Relaxed structures from a DFT study of interstitial C near the interface of nitrided SiO2 on 4H-SiC(11-20)

They can include metastable forms and reference structures, such as a clean host or a free molecule. Learned potentials proposed many of the starting structures, and made any amorphous part.

A periodic cell (C69H4N12O60Si107, charge +2), relaxed in r2SCAN:
252
Lattice="10.6618 0 0 0 10.0772 0 0.2082 1.0451 27.3764" pbc="T T T"
Si 2.655 0.181 0.647
C 2.726 2.126 0.59
Si 0.956 2.88 0.662
Si 9.979 5.398 0.735
Si 6.218 7.806 0.749
C 6.311 9.676 0.706
Si 8.01 0.392 0.79
Si 6.266 2.841 0.782
N 0.89 4.649 0.847
Si 4.595 5.266 0.768
Si 0.957 7.853 0.783
N 1.018 9.614 0.845
N 7.867 2.139 0.885
N 6.227 4.598 0.877
N 4.643 7.034 0.867
N 10.021 7.152 0.882
C 0.048 2.128 2.138
C 8.942 4.665 2.12
C 3.634 9.654 2.143
Si 0.093 0.242 2.191
Si 5.383 0.259 2.226
C 5.36 2.141 2.242
Si 3.594 2.744 2.226
Si 8.923 2.773 2.187
C 3.598 4.641 2.214
Si 1.837 5.271 2.216
Si 7.169 5.273 2.205
C 1.893 7.152 2.208
C 7.223 7.162 2.153
Si 3.665 7.748 2.213
Si 8.995 7.798 2.2
C 8.978 9.697 2.168
Si 2.731 0.218 3.736
C 2.705 2.117 3.735
C 8.073 2.15 3.746
Si 0.93 2.753 3.741
C 0.948 4.645 3.747
Si 9.835 5.281 3.746
C 9.845 7.181 3.748
C 0.951 9.686 3.743
C 6.299 9.688 3.734
Si 8.079 0.249 3.761
Si 6.281 2.765 3.775
C 6.296 4.657 3.755
Si 4.507 5.272 3.772
C 4.531 7.171 3.759
Si 0.973 7.794 3.765
Si 6.308 7.797 3.752
Si 0.071 0.24 5.298
Si 5.403 0.239 5.29
C 0.059 2.133 5.278
C 5.391 2.134 5.289
Si 3.61 2.751 5.293
Si 8.949 2.761 5.301
C 3.615 4.641 5.29
C 8.948 4.65 5.275
Si 1.838 5.273 5.298
Si 7.174 5.282 5.301
C 1.853 7.17 5.287
C 7.187 7.175 5.277
Si 3.631 7.796 5.301
Si 8.96 7.799 5.299
C 3.625 9.684 5.272
C 8.957 9.688 5.283
C 2.725 2.133 6.825
C 8.057 2.138 6.828
Si 0.95 2.758 6.83
Si 6.28 2.762 6.835
C 0.95 4.646 6.825
C 6.283 4.65 6.827
Si 4.506 5.277 6.837
Si 9.84 5.281 6.83
C 4.513 7.173 6.829
C 9.845 7.174 6.823
Si 0.959 7.798 6.832
Si 6.288 7.8 6.826
C 0.956 9.686 6.83
C 6.287 9.687 6.817
Si 2.731 10.317 6.83
Si 8.063 10.321 6.833
C 5.388 2.138 8.358
C 10.721 2.134 8.361
Si 3.612 2.761 8.376
Si 8.945 2.76 8.377
C 3.614 4.649 8.365
C 8.946 4.648 8.36
Si 1.838 5.279 8.37
Si 7.172 5.283 8.37
C 1.847 7.174 8.356
C 7.179 7.176 8.35
Si 3.622 7.8 8.374
Si 8.954 7.799 8.366
C 3.618 9.689 8.364
C 8.952 9.688 8.362
Si 0.066 10.318 8.381
Si 5.395 10.322 8.361
C 2.718 2.137 9.916
C 8.05 2.138 9.912
Si 0.939 2.756 9.911
Si 6.273 2.766 9.899
C 0.945 4.644 9.9
C 6.279 4.654 9.9
Si 4.505 5.283 9.905
Si 9.831 5.277 9.907
C 4.516 7.18 9.906
C 9.846 7.172 9.892
Si 0.962 7.796 9.899
Si 6.292 7.803 9.893
C 0.954 9.686 9.925
C 6.285 9.69 9.885
Si 2.729 10.318 9.917
Si 8.062 10.321 9.907
C 10.709 2.131 11.444
C 5.387 2.151 11.427
C 8.928 4.643 11.448
C 3.623 4.659 11.439
Si 1.838 5.27 11.436
Si 7.156 5.29 11.443
C 1.855 7.177 11.418
C 7.183 7.186 11.419
Si 8.969 7.803 11.43
C 8.945 9.694 11.444
Si 5.403 10.327 11.419
Si 8.925 2.749 11.468
Si 3.598 2.768 11.462
Si 3.635 7.802 11.454
C 3.616 9.698 11.459
Si 10.722 10.312 11.479
C 2.669 2.147 13.042
C 8.022 2.13 13.044
Si 0.894 2.725 13.014
Si 6.254 2.776 12.985
C 0.934 4.629 12.981
C 6.269 4.665 13.02
Si 4.484 5.294 13.003
Si 9.847 5.287 12.961
C 4.556 7.176 13.018
C 9.891 7.174 12.961
Si 0.998 7.791 12.977
Si 6.322 7.802 12.979
C 6.296 9.697 12.958
Si 2.708 10.34 13.009
Si 8.071 10.304 13.012
C 0.954 9.679 13.079
N 2.015 7.109 14.245
N 10.578 2.009 14.329
N 5.225 2.15 14.262
N 3.495 4.63 14.32
N 7.324 7.144 14.281
Si 1.884 5.374 14.415
Si 8.937 7.823 14.437
N 9.008 9.584 14.35
Si 5.346 10.464 14.372
Si 8.993 2.769 14.541
Si 3.643 2.878 14.469
C 8.997 4.673 14.549
Si 7.241 5.386 14.467
Si 3.59 7.825 14.479
C 3.652 9.69 14.488
Si 10.595 10.334 14.553
H 3.14 10.047 15.391
O 6.345 10.14 15.593
O 0.919 5.157 15.739
H 8.414 2.275 15.811
O 6.457 4.943 15.815
O 9.645 7.119 15.753
Si 9.98 5.508 15.906
O 4.185 7.318 15.909
O 3.136 2.524 16.002
O 0.428 9.894 16.078
O 4.143 4.686 17.144
Si 5.727 5.057 17.228
Si 6.386 10.018 17.166
Si 3.325 3.322 17.41
O 9.531 5.068 17.41
Si 4.632 7.598 17.427
O 5.132 9.121 17.639
O 7.767 9.328 17.588
Si 0.506 9.985 17.697
O 6.418 1.394 17.831
O 5.823 6.565 17.794
O 0.324 1.456 18.111
O 1.893 3.57 18.102
O 6.399 4.004 18.254
O 1.944 9.494 18.261
O 4.205 2.502 18.518
O 3.408 7.362 18.465
O 10.077 9.152 18.593
Si 5.812 2.576 18.711
Si 0.901 2.662 18.987
Si 9.864 5.035 18.976
Si 8.517 9.284 19
O 0.419 6.066 19.32
Si 2.734 8.553 19.308
O 10.307 3.557 19.462
O 7.878 8.036 19.817
O 8.615 5.492 19.927
O 8.232 10.578 19.961
O 3.926 9.361 20.054
O 6.278 2.362 20.243
O 1.727 2.116 20.283
O 1.769 7.976 20.489
Si 0.665 6.839 20.714
Si 8.438 6.872 20.757
Si 7.164 1.213 20.939
O 9.898 7.409 21.26
Si 4.512 9.798 21.474
O 6.09 10.197 21.509
Si 2.249 1.798 21.741
O 3.631 1.003 21.914
O 1.09 5.79 21.901
O 8.047 1.953 22.114
O 7.486 6.631 22.055
O 1.045 0.913 22.482
O 9.77 4.091 22.531
O 4.272 8.576 22.526
O 2.481 3.097 22.689
Si 8.427 3.271 22.95
O 7.131 4.24 23.084
Si 0.213 5.168 23.09
Si 6.845 5.823 23.294
O 5.302 6.301 23.539
Si 4.906 7.867 23.808
O 10.046 6.306 23.9
O 6.382 8.555 24.005
Si 1.124 10.796 24.056
Si 2.183 3.383 24.251
O 1.169 4.622 24.268
O 8.869 2.726 24.461
O 2.138 9.688 24.507
C 10.125 8.938 24.564
O 10.1 10.312 24.562
O 7.594 6.181 24.733
O 1.323 2.095 24.84
O 8.956 8.413 24.936
O 7.502 10.605 24.937
O 3.491 3.624 25.14
Si 9.09 6.537 25.124
O 4.084 8.218 25.168
Si 7.262 9.047 25.197
Si 8.818 1.377 25.262
Si 2.954 9.19 25.831
Si 4.026 3.959 26.643
O 9.548 6.195 26.583
O 7.038 8.428 26.621
O 3.46 10.516 26.651
O 9.162 1.253 26.785
O 5.594 3.454 26.814
H 0.426 3.629 26.791
O 4.118 5.594 26.824
O 1.878 8.418 26.752
H 5.962 11.092 27.213

A periodic cell (C69H4N12O60Si107, charge +3, net moment 1 μB), relaxed in r2SCAN:
252
Lattice="10.6618 0 0 0 10.0772 0 0.2082 1.0451 27.3764" pbc="T T T"
Si 2.639 0.14 0.597
C 2.735 2.092 0.556
Si 0.962 2.825 0.642
Si 8.013 0.385 0.736
C 6.302 9.66 0.696
Si 6.272 2.821 0.783
Si 4.596 5.244 0.773
Si 9.968 5.285 0.761
Si 0.965 7.802 0.797
Si 6.198 7.794 0.754
N 1.01 9.56 0.849
N 7.864 2.124 0.906
N 0.891 4.592 0.86
N 6.229 4.578 0.884
N 4.64 7.009 0.874
N 10.011 7.066 0.869
C 0.049 2.087 2.134
C 7.218 7.132 2.14
C 3.625 9.624 2.116
C 8.968 9.663 2.137
Si 0.086 0.202 2.178
Si 5.374 0.238 2.214
C 5.357 2.116 2.242
Si 3.591 2.71 2.205
Si 8.921 2.731 2.196
C 3.597 4.609 2.215
C 8.936 4.62 2.158
Si 1.837 5.228 2.219
Si 7.167 5.24 2.209
C 1.885 7.11 2.225
Si 3.655 7.722 2.206
Si 8.979 7.769 2.191
Si 2.724 0.189 3.714
Si 8.073 0.216 3.74
C 2.703 2.087 3.724
Si 0.928 2.717 3.732
C 9.841 7.149 3.736
Si 6.298 7.77 3.743
C 0.944 9.653 3.739
C 6.291 9.659 3.724
C 8.069 2.114 3.754
Si 6.277 2.735 3.77
C 0.945 4.611 3.753
C 6.291 4.629 3.76
Si 4.502 5.241 3.768
Si 9.833 5.246 3.752
C 4.523 7.143 3.756
Si 0.968 7.764 3.766
Si 0.067 0.212 5.287
Si 5.398 0.213 5.277
C 0.057 2.104 5.277
C 5.388 2.107 5.288
Si 3.606 2.723 5.281
Si 8.945 2.731 5.298
C 3.611 4.613 5.29
C 8.945 4.622 5.282
Si 1.835 5.243 5.295
Si 7.17 5.254 5.297
C 1.848 7.141 5.289
C 7.182 7.149 5.27
Si 3.625 7.77 5.292
Si 8.955 7.774 5.286
C 3.619 9.657 5.26
C 8.951 9.659 5.272
C 2.722 2.109 6.821
C 8.054 2.112 6.83
Si 0.944 2.733 6.824
Si 6.274 2.738 6.828
C 0.948 4.621 6.828
C 6.28 4.626 6.827
Si 4.5 5.253 6.831
Si 9.834 5.255 6.827
C 4.509 7.149 6.826
C 9.841 7.149 6.816
Si 0.956 7.774 6.827
Si 6.285 7.777 6.816
C 0.952 9.661 6.826
C 6.282 9.663 6.81
Si 2.727 10.293 6.816
Si 8.06 10.296 6.819
C 7.175 7.154 8.345
C 5.385 2.117 8.355
C 10.719 2.112 8.361
Si 3.606 2.74 8.37
Si 8.938 2.738 8.374
C 3.613 4.628 8.364
C 8.945 4.626 8.363
Si 1.832 5.258 8.367
Si 7.165 5.263 8.365
C 1.844 7.151 8.356
Si 3.621 7.781 8.368
Si 8.952 7.78 8.358
C 3.614 9.668 8.359
C 8.949 9.666 8.355
Si 0.064 10.298 8.373
Si 5.393 10.302 8.35
C 2.717 2.119 9.915
C 8.048 2.12 9.913
Si 0.931 2.739 9.911
Si 6.265 2.748 9.896
C 0.945 4.627 9.902
C 6.28 4.636 9.9
Si 4.497 5.266 9.904
Si 9.823 5.258 9.908
C 4.513 7.161 9.906
C 9.844 7.153 9.888
Si 0.962 7.781 9.9
Si 6.294 7.787 9.889
C 0.951 9.668 9.924
C 6.282 9.673 9.879
Si 2.729 10.302 9.912
Si 8.062 10.304 9.901
C 5.385 2.137 11.424
C 10.708 2.118 11.445
C 3.624 4.645 11.439
Si 1.831 5.256 11.44
Si 7.149 5.274 11.446
C 1.854 7.16 11.419
C 7.183 7.168 11.416
Si 8.972 7.789 11.433
C 8.946 9.679 11.438
Si 5.404 10.314 11.417
Si 8.918 2.734 11.472
Si 3.59 2.754 11.466
C 8.931 4.628 11.453
Si 3.638 7.79 11.459
C 3.613 9.684 11.46
Si 10.725 10.3 11.482
C 2.669 2.139 13.044
C 8.021 2.12 13.046
Si 0.89 2.716 13.021
Si 6.248 2.766 12.988
C 0.936 4.619 12.985
C 6.27 4.655 13.019
Si 4.481 5.284 13.008
Si 9.842 5.273 12.972
C 4.557 7.165 13.019
C 9.894 7.161 12.959
Si 1.003 7.785 12.988
Si 6.325 7.792 12.983
C 6.296 9.684 12.951
Si 2.712 10.333 13.016
Si 8.07 10.294 13.015
C 0.953 9.67 13.079
N 2.023 7.103 14.244
N 10.573 2.002 14.325
N 5.22 2.141 14.257
N 3.491 4.623 14.315
N 7.33 7.133 14.275
N 9.016 9.571 14.338
Si 1.884 5.368 14.427
Si 8.939 7.812 14.45
Si 5.354 10.457 14.379
Si 3.642 2.872 14.485
Si 7.243 5.373 14.476
Si 3.599 7.82 14.493
C 3.657 9.685 14.49
Si 8.99 2.762 14.553
C 9.001 4.665 14.558
Si 10.601 10.332 14.567
H 3.154 10.038 15.401
O 6.377 10.14 15.575
O 0.917 5.156 15.739
H 8.41 2.257 15.815
O 6.46 4.926 15.812
O 9.652 7.115 15.754
Si 9.98 5.504 15.933
O 4.204 7.32 15.91
O 3.138 2.532 16.009
O 0.429 9.902 16.077
O 4.156 4.704 17.124
Si 5.74 5.062 17.236
Si 6.415 10.05 17.16
Si 3.325 3.352 17.418
O 9.529 5.082 17.431
Si 4.666 7.609 17.43
O 5.177 9.128 17.615
O 7.82 9.418 17.582
Si 0.533 10.018 17.703
O 6.393 1.439 17.787
O 5.86 6.575 17.774
O 0.375 1.495 18.089
O 1.887 3.629 18.077
O 1.969 9.485 18.215
O 6.404 4.02 18.27
O 4.197 2.535 18.525
O 3.446 7.375 18.465
O 10.107 9.202 18.605
Si 5.805 2.592 18.72
Si 0.928 2.702 18.988
Si 9.868 5.058 19.007
Si 8.549 9.354 19.01
O 0.427 6.089 19.329
Si 2.753 8.571 19.292
O 10.319 3.576 19.469
O 7.904 8.084 19.776
O 8.625 5.538 19.955
O 3.937 9.43 19.988
O 8.268 10.64 19.978
O 1.8 2.17 20.245
O 6.267 2.355 20.241
O 1.8 7.989 20.474
Si 0.678 6.87 20.722
Si 8.457 6.947 20.751
Si 7.181 1.244 20.966
O 9.919 7.468 21.253
Si 4.535 9.844 21.41
O 6.129 10.174 21.482
Si 2.338 1.864 21.709
O 3.742 1.093 21.855
O 1.076 5.819 21.916
O 7.483 6.785 22.042
O 7.996 2.031 22.154
O 1.177 0.973 22.436
O 4.184 8.6 22.417
O 2.595 3.199 22.605
O 9.763 4.104 22.596
Si 8.365 3.352 23
O 7.11 4.384 23.019
Si 0.24 5.159 23.116
Si 6.854 5.952 23.265
O 5.297 6.382 23.512
Si 4.762 7.901 23.721
O 10.113 6.297 23.99
O 6.17 8.722 23.988
Si 0.985 10.885 24.017
Si 2.314 3.407 24.18
O 1.237 4.602 24.252
O 10.06 10.786 24.335
O 8.607 2.918 24.572
O 1.762 9.585 24.558
O 7.621 6.353 24.699
O 1.594 2.086 24.794
O 7.54 10.643 24.898
O 3.613 3.702 25.078
O 3.897 8.218 25.055
Si 8.902 1.46 25.155
Si 9.125 6.436 25.201
Si 6.887 9.279 25.231
O 9.434 8.232 25.435
Si 2.77 9.169 25.753
C 10.1 8.954 26.093
Si 4.053 3.955 26.611
O 6.968 8.467 26.567
O 3.376 10.459 26.584
O 9.114 1.299 26.732
O 9.49 5.963 26.661
O 5.611 3.436 26.821
H 0.422 3.575 26.78
O 4.128 5.586 26.832
O 1.886 8.306 26.8
H 5.932 11.086 27.217

A periodic cell (C69H4N12O60Si107, charge +3, net moment 1 μB), relaxed in r2SCAN:
252
Lattice="10.6618 0 0 0 10.0772 0 0.2082 1.0451 27.3764" pbc="T T T"
Si 2.654 0.182 0.639
C 2.726 2.127 0.588
Si 0.956 2.881 0.656
Si 9.978 5.4 0.726
Si 6.217 7.808 0.74
C 6.31 9.678 0.703
Si 8.01 0.394 0.781
Si 6.266 2.843 0.776
N 0.888 4.65 0.847
Si 4.594 5.268 0.762
Si 0.956 7.854 0.777
N 1.017 9.615 0.845
N 7.867 2.141 0.886
N 6.226 4.599 0.876
N 4.643 7.035 0.868
N 10.021 7.153 0.883
C 0.048 2.13 2.137
C 8.942 4.667 2.119
C 3.632 9.655 2.142
Si 0.092 0.243 2.184
Si 5.382 0.261 2.219
C 5.359 2.143 2.241
Si 3.593 2.745 2.219
Si 8.923 2.775 2.181
C 3.597 4.642 2.212
Si 1.836 5.273 2.21
Si 7.169 5.275 2.198
C 1.892 7.154 2.208
C 7.221 7.165 2.151
Si 3.664 7.75 2.206
Si 8.994 7.8 2.193
C 8.977 9.699 2.166
Si 2.731 0.219 3.728
C 2.705 2.118 3.734
C 8.072 2.152 3.746
Si 0.93 2.754 3.734
C 0.947 4.647 3.746
Si 9.834 5.282 3.737
C 9.844 7.183 3.747
Si 6.307 7.798 3.743
C 0.95 9.687 3.742
C 6.298 9.689 3.732
Si 8.078 0.25 3.751
Si 6.28 2.767 3.768
C 6.295 4.659 3.754
Si 4.505 5.273 3.764
C 4.53 7.173 3.758
Si 0.971 7.796 3.758
Si 0.07 0.241 5.29
Si 5.403 0.241 5.281
C 0.059 2.135 5.278
C 5.391 2.135 5.288
Si 3.609 2.753 5.285
Si 8.947 2.763 5.294
C 3.614 4.642 5.289
C 8.948 4.651 5.274
Si 1.836 5.274 5.291
Si 7.172 5.283 5.293
C 1.852 7.171 5.286
C 7.186 7.177 5.276
Si 3.63 7.798 5.293
Si 8.96 7.802 5.291
C 3.624 9.685 5.271
C 8.956 9.689 5.281
C 2.725 2.134 6.825
C 8.057 2.139 6.829
Si 0.946 2.759 6.825
Si 6.276 2.764 6.829
C 0.951 4.647 6.826
C 6.283 4.651 6.826
Si 4.502 5.279 6.83
Si 9.836 5.282 6.822
C 4.512 7.174 6.829
C 9.844 7.175 6.822
Si 0.96 7.8 6.827
Si 6.289 7.802 6.819
C 0.955 9.687 6.83
C 6.286 9.689 6.816
Si 2.731 10.319 6.822
Si 8.064 10.322 6.825
C 7.178 7.176 8.35
C 5.388 2.139 8.358
C 10.721 2.135 8.363
Si 3.607 2.762 8.373
Si 8.939 2.761 8.374
C 8.947 4.649 8.361
C 3.615 4.65 8.365
Si 1.833 5.281 8.367
Si 7.166 5.285 8.365
C 1.847 7.174 8.357
Si 3.624 7.803 8.371
Si 8.955 7.802 8.362
C 3.617 9.69 8.365
C 8.951 9.689 8.361
Si 0.067 10.32 8.377
Si 5.396 10.324 8.355
C 2.719 2.138 9.919
C 8.05 2.139 9.914
Si 0.932 2.757 9.913
Si 6.266 2.767 9.899
C 0.947 4.646 9.902
C 6.281 4.655 9.901
Si 4.498 5.285 9.906
Si 9.824 5.278 9.907
C 4.515 7.18 9.909
C 9.845 7.172 9.892
Si 0.964 7.8 9.902
Si 6.296 7.806 9.893
C 0.953 9.687 9.927
C 6.284 9.692 9.884
Si 2.732 10.321 9.917
Si 8.064 10.323 9.906
C 10.71 2.134 11.449
C 5.386 2.153 11.428
C 3.625 4.66 11.442
Si 1.832 5.272 11.441
Si 7.151 5.29 11.448
C 1.855 7.176 11.421
C 7.184 7.185 11.421
Si 8.973 7.805 11.437
C 8.947 9.694 11.444
Si 5.405 10.33 11.423
Si 3.591 2.77 11.469
Si 8.92 2.75 11.473
C 8.931 4.644 11.452
Si 3.639 7.805 11.462
C 3.615 9.7 11.464
Si 10.726 10.315 11.486
C 8.023 2.132 13.047
C 2.67 2.151 13.046
Si 0.891 2.727 13.025
Si 6.251 2.778 12.991
C 0.936 4.631 12.987
C 6.27 4.667 13.022
Si 4.482 5.296 13.011
Si 9.843 5.287 12.971
C 4.558 7.177 13.023
C 9.894 7.174 12.963
Si 1.002 7.796 12.989
Si 6.325 7.805 12.988
C 6.297 9.698 12.958
Si 2.711 10.344 13.019
Si 8.072 10.306 13.02
C 0.954 9.682 13.083
N 2.02 7.112 14.247
N 10.576 2.01 14.333
N 5.224 2.15 14.264
N 3.493 4.632 14.321
N 7.329 7.144 14.282
N 9.015 9.583 14.347
Si 1.885 5.377 14.428
Si 5.351 10.465 14.383
Si 3.643 2.88 14.484
Si 7.24 5.385 14.478
Si 3.595 7.828 14.494
Si 8.939 7.822 14.453
C 3.655 9.693 14.493
Si 8.992 2.771 14.553
C 8.998 4.674 14.555
Si 10.601 10.337 14.571
H 3.15 10.048 15.403
O 6.359 10.133 15.59
O 0.92 5.159 15.743
H 8.408 2.269 15.816
O 6.449 4.941 15.814
O 9.65 7.119 15.758
Si 9.98 5.507 15.924
O 4.191 7.317 15.913
O 3.136 2.525 16.007
O 0.432 9.889 16.082
O 4.143 4.685 17.142
Si 5.727 5.055 17.237
Si 6.394 10.019 17.17
Si 3.325 3.322 17.424
O 9.526 5.064 17.416
Si 4.638 7.599 17.437
O 5.136 9.124 17.631
O 7.776 9.33 17.586
Si 0.511 9.982 17.709
O 6.418 1.403 17.812
O 5.831 6.566 17.791
O 0.329 1.456 18.104
O 1.889 3.57 18.102
O 6.402 4.002 18.256
O 1.952 9.488 18.257
O 4.208 2.502 18.522
O 3.411 7.36 18.466
O 10.08 9.146 18.593
Si 5.817 2.573 18.715
Si 0.901 2.659 18.991
Si 9.86 5.03 18.988
Si 8.52 9.279 19.005
O 0.416 6.062 19.321
Si 2.737 8.549 19.314
O 10.303 3.55 19.461
O 7.877 8.028 19.81
O 8.61 5.487 19.931
O 8.234 10.573 19.961
O 3.933 9.355 20.054
O 6.284 2.352 20.242
O 1.731 2.11 20.279
O 1.767 7.974 20.487
Si 0.662 6.837 20.716
Si 8.434 6.87 20.761
Si 7.169 1.205 20.945
O 9.894 7.408 21.258
Si 4.515 9.794 21.477
O 6.094 10.189 21.511
Si 2.252 1.794 21.739
O 3.635 1.001 21.909
O 1.089 5.788 21.901
O 8.051 1.948 22.117
O 7.482 6.631 22.057
O 1.048 0.908 22.478
O 9.771 4.088 22.529
O 4.268 8.573 22.528
O 2.48 3.095 22.685
Si 8.428 3.269 22.949
O 7.131 4.237 23.081
Si 0.213 5.164 23.09
Si 6.841 5.818 23.294
O 5.298 6.295 23.541
Si 4.904 7.861 23.807
O 10.046 6.303 23.899
O 6.38 8.55 24.003
Si 1.124 10.793 24.052
Si 2.183 3.38 24.246
O 1.168 4.618 24.269
O 8.869 2.726 24.462
O 2.135 9.683 24.506
C 10.123 8.935 24.561
O 10.099 10.309 24.56
O 7.591 6.177 24.734
O 1.325 2.091 24.838
O 8.955 8.409 24.935
O 7.501 10.602 24.938
O 3.49 3.621 25.138
Si 9.088 6.534 25.119
O 4.086 8.214 25.171
Si 7.262 9.043 25.191
Si 8.819 1.373 25.256
Si 2.954 9.187 25.826
Si 4.027 3.959 26.635
O 9.545 6.196 26.581
O 7.039 8.428 26.62
O 3.459 10.513 26.652
O 9.162 1.253 26.782
O 5.594 3.454 26.814
H 0.422 3.627 26.79
O 4.116 5.593 26.823
O 1.881 8.416 26.754
H 5.962 11.093 27.208
